SrCu3O4 (Cmmm) was studied in DFT (r2SCAN), where its V/N equals 13.3 Å³/atom.
Within DFT (r2SCAN), the (110) facet of tetragonal FePdAl2 (P4/mmm) (8.3 Å thick film) (remark: doubtful: it includes the strain energy of another functional's geometry) is found to have a surface formation energy of 1.86 J/m2.
Within DFT-PBEsol, cubic NbW2Mo (F-43m) is found to have a theoretical band-gap energy of 0.00 eV.
Within N12, the (100) surface of Co2Ni8Zn (C2/m) (18.2 Å film) is found to have a DOS within ~0.2 eV of EF of 1.296 states/eV per atom, a near-EF spin polarization of -71.07 % and a maximum spin magnetic moment on a single atom of 1.804 μ_B.
Within vdW-DF3-opt2, the (100) surface of AgGa2AsSe2 (I-4m2) (6.0 Å film) is found to have a work function Φ of 4.87 eV.
Within BLYP, a neutral Al self-interstitial (Al_i) in rhombohedral Ga2Al3 (R-3m) (65 atoms per supercell) is found to have a DOS within ~0.4 eV of EF of 0.367 states/eV per atom.
Within DFT (r2SCAN), MgGa8 (I4/mmm) is found to have a formation energy from the elements of 0.07 eV/atom.
Within HISS, Mn substituting for Cu (site 2 of 3) in TiCu3Zn4 (P4/mmm) (1 in 12) is found to have a DOS within ~0.4 eV of EF of 0.311 states/eV per atom.
A (001)-oriented film of Cr2TeO6 (approximately 9 Å thick, with Se on the outermost O sites) was studied in DFT-PBEsol, where its DOS within ~0.2 eV of EF equals 0.446 states/eV per atom, its near-EF spin polarization equals 16.19 % and its maximum spin magnetic moment on a single atom equals 2.338 μ_B.
Within DFT (r2SCAN), a neutral N vacancy (next to 4 Al) in GaAl2N3 (P31m) (36-atom cell, from the pure elements) is found to have a defect formation enthalpy ΔHf of 6.87 eV.
Within DFT (r2SCAN), a neutral Ge-on-Si antisite (next to 5 Pt, 2 Si and 1 Ti) in TiPt3Si3Ge (Pm) (32-atom cell, from the pure elements) is found to have a defect formation enthalpy ΔHf of 0.45 eV.
monoclinic NaFeSe2O8 (C2/m) was studied in DSH, where its theoretical maximum bandgap in the neighbourhood of the Fermi energy equals 5.869 eV, its theoretical E_gap (HOMO-LUMO) equals 5.869 eV and its maximum spin magnetic moment on a single atom equals 4.413 μ_B.
Within mBEEF, a neutral Cr antisite on the P site (CrP) (site 1 of 3) in tetragonal La2CrIr3P4 (P-4m2) (relative to the pure elements, supercell of 30 atoms) (remark: not the ground state; doubtful: it includes the strain energy of another functional's geometry) is found to have a defect formation enthalpy ΔHf of 2.06 eV.
A (110)-oriented film of Ta2NbRu2Cu (approximately 8 Å thick, with Ni on the outermost Ru sites) was studied in DFT-PBEsol, where its work function Φ equals 4.13 eV.
Cd substituting for Al in Fe2AlB2 (P4/mbm) (1 in 6) was studied in MACE-MPA-0 (machine-learned potential), where its substitution energy equals 3.17 eV.
Within DFT-PBEsol, the (110) facet of tetragonal Sc4WRu5 (P4/mmm) (4.4 Å thick film) is found to have a surface formation energy of 2.14 J/m2.
Within DFT (r2SCAN), Au-site Cu (CuAu) in monoclinic BaAgAuS2 (C2/m) (1 out of 6) is found to have a length of lattice vector a of 5.998 angstrom, a b-axis lattice constant of 14.00 angstrom, a length of lattice vector c of 5.510 angstrom, a ⟨dNN⟩ (dopant site, 2-fold coordination) of 2.190 angstrom and a relative variation of the volume per atom of -1.038 %.
monoclinic RbLi2AcBiSb (C2/m) was studied in DFT-PBEsol, where its orientationally averaged effective hole mass (harmonic average) equals 0.228 m0, its shear modulus (VRH average) equals 18.61 GPa, its Hill Young's modulus EH equals 44.27 GPa, its highest Gamma-point phonon wavenumber of the calculated cell equals 346.1 1/cm, its ΔH_mix relative to RbLi2AcBi2 (P-3m1) and RbLi2AcSb2 (P-3m1) equals 0.818 meV per atom and its Voigt-Reuss-Hill Poisson ratio ν_VRH equals 0.190.
A (110) film of TiAuZn2 (about 9 Å thick, with Ag for the outermost Zn) was studied in hybrid DFT (HSE06), where its DOS within ~0.2 eV of EF equals 0.301 states/eV per atom, its near-EF spin polarization equals -25.21 % and its maximum spin magnetic moment on a single atom equals 1.119 μ_B.
Within DFT-PBEsol, a neutral P antisite on the Nb site (PNb) (site 1 of 4) in triclinic Nb2AsP (P1) (relative to the pure elements, supercell of 24 atoms) is found to have a defect formation enthalpy ΔHf of 3.69 eV.
RbKAgAs (P21/m) was studied in MACE-MPA-0 (machine-learned potential), where its compression modulus equals 19 GPa.
The (001) surface of IrAl2 (Cmcm) (23.1 Å film) was studied in BEEF-vdW (remark: doubtful: it includes the strain energy of another functional's geometry), where its surface formation energy equals 1.82 J/m2.
Within DFT (LDA), a neutral Te vacancy (next to 3 Cd and 1 Hg) in Cd3Hg2Te5 (Cm) (30-atom cell) is found to have a theoretical maximum bandgap in the neighbourhood of the Fermi energy of 0.355 eV and a theoretical E_gap (HOMO-LUMO) of 0.355 eV.
Within PET-OMat-S (machine-learned potential), orthorhombic Fe3InSnPb (Amm2) is found to have a compression modulus of 75 GPa.